Computed values

compound & symmetry & theory & remark & enthalpy of formation [eV per atom] \\
\hline
RuZn2Cu4 & R3m & PET-OMat-S (machine-learned potential) & - & 0.06 \\
CaTiIrGa & No. 216 & r2SCAN meta-GGA & - & -0.49 \\
Sb4S3Te3 & No. 8 & DFT-LDA & doubtful: it includes the strain energy of another functional's geometry & -0.23 \\
Al4TeSe2S & P3m1 & r2SCAN+D3(BJ) & - & -0.73 \\
La2Ru2Al2C & No. 12 & PET-OMat-S (machine-learned potential) & - & -0.49 \\
Sr3Mg4Y & P4/mmm & SevenNet-l3i5 (machine-learned potential) & - & -0.04 \\
Pt2VNiGe2 & No. 115 & DFT-LDA & doubtful: it includes the strain energy of another functional's geometry & -0.25 \\
La2Ni3MnGe4 & No. 115 & PET-OMat-S (machine-learned potential) & - & -0.65 \\